First-principles data

1. TaVN (P4/nmm, #129): PBEsol formation enthalpy -1.0 eV/atom
2. CoPt3GeSi3 (Pm): revPBE (remark: doubtful: it includes the strain energy of another functional's geometry) formation enthalpy -0.5 eV/atom
3. InC (Fm-3m, #225): r²SCAN formation enthalpy 1.3 eV/atom
4. MoW3 (P2/m): PBE formation enthalpy 0.0 eV/atom